At the TM level, Zr₃S₂Se₂Te₂ (space group P3m1, No. 156) shows a density of states within about 0.2 eV of the Fermi level of 0.229 states/eV per atom.
According to LDA, Sn₃Co₂ (space group P6₃/mmc, No. 194) has a density of states within about 0.2 eV of the Fermi level of 0.793 states/eV per atom.